{"formula": "Fe₇Ni₂", "sg": "P-3m1, no. 164", "case": "biaxial ε_∥ = +3.6%, (0001) plane", "xc": "DFT (r2SCAN)", "net moment [μB per atom]": 2.41}
{"formula": "CuNiO2", "sg": "Pmmm", "case": "+1% uniaxial strain along [010], other dimensions held", "xc": "HISS", "calculated band gap [eV]": 0.00, "lab value": "CuNiO2 (phase not stated): band gap = 2.4 eV (sol-gel film on p-Si)"}